formula & space group & theory & resistivity at 300 K [μΩ cm] \\
\hline
Y2Ir2Cd & Immm, no. 71 & r2SCAN meta-GGA & 49.8 \\
Ag3Zn & Pm-3m, no. 221 & DFT (PBEsol) & 4.5 \\
Zr2CAs & P6_3/mmc, no. 194 & r2SCAN meta-GGA & 42.1 \\
Zr2VSi2 & P4/mbm, no. 127 & DFT (PBEsol) & 20.1 \\